Simulation summary

AM05 gives the (101) surface of D1a Ni4Mo (slab thickness = 6.0 Å) an E_vac − E_F of 4.32 eV.

rVV10 predicts that a nanosheet of Hf3ScTe8 in C2/m, no. 12 (1 layer thick) (remark: doubtful) has an E_vac − E_F of 5.40 eV.